Calculated properties

Formula & Space group & System & Method & Remark & Total spin moment m$_s$ of the cell [Bohr magnetons] & Maximum local spin moment [Bohr magnetons] \\
\hline
Cd$_4$Zn$_2$Se$_5$Te & P3m1 & Sb$_\text{Se}$ (site 2 of 5), 1 out of 15 & DFT-r2SCAN & doubtful & 0.373 & 0.070 \\
β-FeSi$_2$ & - & Cu$_\text{Si}$ (site 1 of 2), 1 out of 16 & DFT (LDA) & doubtful: the moment doesn't fit the electron count, so bands are partly filled on this k-mesh & 1.426 & 0.533 \\
β-MgMoO$_4$ & - & Na$_\text{Mg}$ (site 1 of 2), 1 out of 8 & DFT-PBEsol & - & 1 & 0.081 \\
Cs$_2$LiYI$_6$ & Fm$\bar{3}$m & neutral V$_\text{Li}$, 40-site supercell & AM05 & doubtful & 0.350 & 0.031 \\
Cs$_2$SnHgBr$_6$ & Fm$\bar{3}$m & neutral Sn$_\text{i}$, 40-site supercell & DFT-PBEsol & doubtful: the moment doesn't fit the electron count, so bands are partly filled on this k-mesh & 1 & 0.408 \\
GaP & - & Ta$_\text{Ga}$, 1 out of 16 & DFT-r2SCAN & - & 2 & 0.934 \\
BaRhBiO$_6$ & P312 & neutral Ba$_\text{i}$, 27-site supercell & DFT-PBEsol & - & 4 & 0.657 \\
tetragonal rutile SnO$_2$ & - & P$_\text{O}$, dopant: P, 3.12% & WC & - & 0.956 & 0.308 \\